formula; system; functional; remark; binding energy (positive if bound) relative to interstitial F 8.6 Å into the In0.5Ga0.5As (Fermi level at the VBM of In0.5Ga0.5As) [eV]; binding energy (positive if bound) relative to interstitial F 8.6 Å into the In0.5Ga0.5As (Fermi level at mid-gap of In0.5Ga0.5As) [eV]; binding energy (positive if bound) relative to interstitial F 8.6 Å into the In0.5Ga0.5As (Fermi level at the CBM of In0.5Ga0.5As) [eV]
As dangling bond (backed by one Al, one Ga and one In) with added F near the interface of Al2O3 on As-terminated In0.5Ga0.5As(001); 1.1 Å into the In0.5Ga0.5As from interface 1, the upper As-terminated (001) face of In0.5Ga0.5As against Al2O3; DFT-r2SCAN; "one site in one model; the site was built around H, so may be tight; a lower structure may be missing; the passivant doesn't stay bonded at the defect; the defect moves or rebonds away from this site; not checked against measurements"; 2.11; 2.11; 2.11